Ni2Cu12SiTe12 (P1, no. 1)
functional: GGA-PBEsol
formation energy from the elements: 0.01 eV/atom

MnGe16MoSi6O48 (P1, no. 1)
functional: r²SCAN
formation energy from the elements: -2.06 eV/atom